First-principles data

SevenNet-l3i5 (machine-learned potential) gives triclinic MnIn2S2Se2 (No. 1) (lattice fixed to that of MnGa2S2Se2) a lowest optical phonon at the zone centre (negative if imaginary) of 59.54 cm⁻¹. r2SCAN meta-GGA predicts that TiPt5 (Cmmm) has a lowest optical phonon at the zone centre (negative if imaginary) of 91.79 cm⁻¹. SevenNet-l3i5 (machine-learned potential) gives beta-CoGa (strained +2.25% in shear between [001] and [110]) a lowest optical phonon at the zone centre (negative if imaginary) of 224.1 cm⁻¹. SevenNet-l3i5 (machine-learned potential) gives tetragonal FeNiP (No. 129) a lowest optical phonon at the zone centre (negative if imaginary) of 100.5 cm⁻¹. r2SCAN meta-GGA gives Bi4O7 (P-1) (-3% biaxial strain in the (100) plane) a lowest optical phonon at the zone centre (negative if imaginary) of 53.79 cm⁻¹, a mean electronic relative permittivity of 6.262 and a long-wavelength refractive index (mean over directions) of 2.502. SG4 gives hexagonal LiCuS (No. 187) a lowest optical phonon at the zone centre (negative if imaginary) of 129.8 cm⁻¹. HSE06 hybrid DFT gives monoclinic Al4N3P (No. 6) a lowest optical phonon at the zone centre (negative if imaginary) of 166.3 cm⁻¹. r2SCAN meta-GGA predicts that rhombohedral ordered Cd0.4Zn0.6S0.4Te0.6 (No. 160) (1.5 GPa) has a lowest optical phonon at the zone centre (negative if imaginary) of 23.63 cm⁻¹. GGA-PBEsol gives orthorhombic KLiTe (No. 62) a lowest optical phonon at the zone centre (negative if imaginary) of 52.41 cm⁻¹, a mean electronic relative permittivity of 4.828 and a long-wavelength refractive index (mean over directions) of 2.197. GGA-PBEsol predicts that hexagonal Zr3Sn (No. 194) has a lowest optical phonon at the zone centre (negative if imaginary) of 47.42 cm⁻¹. r2SCAN meta-GGA gives tetragonal ScCuO2 (No. 113) a lowest optical phonon at the zone centre (negative if imaginary) of -32.47 cm⁻¹. PET-OMat-S (machine-learned potential) predicts that Li2CrOCl5 (Cm) has a lowest optical phonon at the zone centre (negative if imaginary) of 39.86 cm⁻¹. GFN1-xTB (tight binding) gives tetragonal Ag2SeI4 (No. 87) a lowest optical phonon at the zone centre (negative if imaginary) of 37.52 cm⁻¹. r2SCAN+D3(BJ) gives trigonal Sn3S5Se (No. 157) a lowest optical phonon at the zone centre (negative if imaginary) of 70.48 cm⁻¹. PET-MAD-S 1.6 (machine-learned potential) gives rhombohedral SrCaNCl (No. 160) a lowest optical phonon at the zone centre (negative if imaginary) of 122.1 cm⁻¹, a mean lattice thermal conductivity at 300 K of 4.342 W/(m K), a lattice thermal conductivity across the c axis at 300 K of 5.236 W/(m K), a lattice thermal conductivity along the c axis at 300 K of 2.554 W/(m K) and a mean lattice thermal conductivity at 300 K with a single isotope of each element of 4.422 W/(m K). HSE06 hybrid DFT gives hexagonal BaAl2O4 (No. 182) (+1.5% axial strain along [1-100] at fixed cross-section) a lowest optical phonon at the zone centre (negative if imaginary) of 28.38 cm⁻¹. rVV10 predicts that trigonal GeSb4Te7 (+0.75% uniaxial deformation along [11-20]) has a lowest optical phonon at the zone centre (negative if imaginary) of -25.85 cm⁻¹. HISS predicts that orthorhombic OsPt5 (No. 65) has a lowest optical phonon at the zone centre (negative if imaginary) of 97.55 cm⁻¹. GGA-PBEsol gives orthorhombic Pb3SnS2Se2 (No. 65) a lowest optical phonon at the zone centre (negative if imaginary) of -66.27 cm⁻¹. r2SCAN meta-GGA gives monoclinic Ta2Nb2Pt (No. 8) (+3.6% uniaxial deformation along [010]) a lowest optical phonon at the zone centre (negative if imaginary) of 92.82 cm⁻¹. EAM (force field) gives Au2Ag (Immm) a lowest optical phonon at the zone centre (negative if imaginary) of 68.94 cm⁻¹. HSE06 hybrid DFT gives orthorhombic ordered Sr0.5Ca0.5PdO3 (No. 38) a lowest optical phonon at the zone centre (negative if imaginary) of 124.0 cm⁻¹. r2SCAN meta-GGA predicts that Hf2GaC (R-3m) has a lowest optical phonon at the zone centre (negative if imaginary) of 118.5 cm⁻¹. GGA-PBEsol gives Cs4Cu3Ag (Pmm2) (+2% biaxial strain in the (001) plane, other dimensions held) a lowest optical phonon at the zone centre (negative if imaginary) of 15.80 cm⁻¹.